Relaxed structures from a DFT study of the recoil ejection of Zr from the surface of initially bare monoclinic ZrO2(-111), then modified (O replaced by 2 Cl: 3.0 per nm²)

They can include metastable forms, forms that only their symmetry keeps from distorting, and reference structures, such as a clean host or a free molecule. Many lattices were held, and may come from another functional. Learned potentials proposed many of the starting structures, and made any amorphous part.

A slab (8 Cl, 68 O and 36 Zr atoms), relaxed in r2SCAN with the first 36 atoms held:
112
Lattice="11.9703 0 0 -4.9808 11.1149 0 0 0 24.2" pbc="T T F"
O 8.003 3.232 2
O 2.352 6.937 2
O -3.298 10.642 2
O 10.682 0.442 2.446
O 5.031 4.147 2.446
O -0.619 7.852 2.446
O 4.436 0.532 2.537
O -1.214 4.237 2.537
O 5.106 7.942 2.537
O 8.232 0.659 2.926
Zr 9.528 2.347 2.899
O 2.582 4.364 2.926
Zr 3.877 6.052 2.899
O -3.069 8.069 2.926
Zr -1.773 9.757 2.899
O 1.8 2.027 3.142
O 8.12 5.732 3.142
O 2.47 9.437 3.142
Zr 3.832 2.599 3.155
Zr -1.819 6.304 3.155
Zr 4.501 10.009 3.155
Zr 6.307 0.128 3.431
Zr 0.589 0.353 3.428
Zr 0.657 3.833 3.431
Zr 6.909 4.058 3.428
Zr 6.976 7.538 3.431
Zr 1.258 7.763 3.428
O 5.876 2.143 3.948
O 0.226 5.848 3.948
O 6.546 9.553 3.948
O -0.562 2.257 4.149
O 5.758 5.962 4.149
O 0.108 9.667 4.149
O 8.593 3.098 4.498
O 2.943 6.803 4.498
O -2.708 10.508 4.498
O 3.749 2.963 5.126
O 4.448 10.368 5.14
O -1.887 6.658 5.153
O 6.69 0.193 5.523
O 1.024 3.917 5.526
O 7.385 7.608 5.541
O 0.249 0.309 5.739
O 6.574 4.031 5.74
O 0.929 7.742 5.755
Zr 6.242 9.46 6.045
Zr 5.526 2.085 6.063
Zr -0.13 5.802 6.097
O 4.253 0.468 6.248
O 4.936 7.873 6.193
Zr -0.269 2.309 6.309
O -1.391 4.15 6.289
Zr 6.048 6.015 6.336
Zr 0.397 9.725 6.337
Zr 8.61 3.543 6.513
Zr 2.967 7.295 6.481
Zr -2.697 10.99 6.482
O 9.771 1.706 6.587
O 4.101 5.459 6.579
O -1.556 9.153 6.58
Zr 8.457 0.155 6.762
Zr 2.791 3.884 6.757
Zr -2.8 7.553 6.831
O 1.761 1.896 7.096
O 8.137 5.553 7.125
O 2.497 9.312 7.114
O 7.316 1.977 7.243
O 1.674 5.713 7.306
O -3.98 9.406 7.334
O 4.477 2.987 7.588
O 5.222 10.294 7.637
O -1.127 6.625 7.677
O 6.111 6.571 8.414
O 0.479 10.135 8.402
O -0.252 2.74 8.454
O 2.581 0.003 8.634
O 3.306 7.369 8.635
O 8.964 3.473 8.751
O 8.236 0.172 8.91
O 2.408 3.756 8.888
O -3.234 7.446 8.963
O 6.51 3.919 9.141
Zr 7.842 5.461 9.208
Zr 2.165 9.154 9.239
O 5.618 1.391 9.32
Zr 1.543 1.773 9.252
O 0.909 7.604 9.44
O 0.186 0.223 9.499
Zr 7.451 2.06 9.483
Zr 2.086 5.796 9.493
Zr -3.584 9.48 9.507
Zr 4.532 3.326 9.601
Zr 5.271 10.603 9.589
O 0.141 5.215 9.813
Zr -1.103 7.074 9.847
O -1.523 9.065 9.809
Zr -1.194 3.743 9.903
O 4.138 5.289 9.931
O 6.439 8.904 9.92
Zr -0.702 11.017 9.895
Zr 4.975 7.281 9.956
O 3.339 1.779 10.3
O -2.372 5.376 10.267
O 4 9.162 10.265
Cl 9.527 1.612 11.157
Cl 1.168 10.211 11.432
Cl 0.561 2.774 11.494
Cl 6.772 6.271 11.468
Cl 6.331 2.772 11.74
Cl 2.803 6.897 11.728
Cl -2.885 10.562 11.73
Cl -0.875 7.18 12.25
